DFT results

Ru2TaLu (space group Fm-3m)
functional: r²SCAN
theoretical band gap: 0.00 eV

m-lanthanum niobate
functional: r²SCAN
formation energy: -3.42 eV/atom

MnP-type NiSi (space group Pnma)
functional: r²SCAN
shear modulus: 92 GPa
Young's modulus: 236 GPa
expt.: NiSi (Pnma): Young's modulus = 132 GPa (average for polycrystalline thin film)

CdAg2SiS4 (space group Pc)
functional: DD-r2SCANH with spin-orbit coupling
excess of the least direct gap over the band gap by DD-r2SCANH: 0.06 eV

LaSbTe (space group P4/nmm)
functional: r²SCAN
density: 6.81 g/cm³
energy above competing phases: 8 meV/atom
cohesive energy: 4.39 eV/atom
states at Fermi level: 0.22 per eV per atom

GaCdAgTe3 (space group C2221)
functional: HSE06
theoretical least direct gap: 1.28 eV
theoretical band gap with spin-orbit coupling: 1.03 eV

Y2CSe (space group R-3m)
functional: HSE06
magnetic moment: 0.00 μB/atom

orthorhombic magnesium tin nitride (120)
functional: r²SCAN
ionization potential: 4.67 eV

GeNb2Te4 (space group P21/c)
functional: r2SCAN+D4
shear modulus: 24 GPa
Young's modulus: 59 GPa

Ag2In2SeS3 (space group C2)
functional: r²SCAN
formation energy: -0.57 eV/atom

NbNi9Sn2 (space group P4/mmm), interstitial N
functional: r²SCAN
binding energy of one added N atom: -0.62 eV
volume that one added N atom takes up: 9.6 Å³
change of the cell's net moment with one N atom added: 0.00 μB

SrMg2Ag4 (space group I4/mmm)
functional: the RPA on formation and cohesion (on r2SCAN's orbitals)
formation energy by the RPA: -0.21 eV per atom
cohesive energy by the RPA: 2.38 eV per atom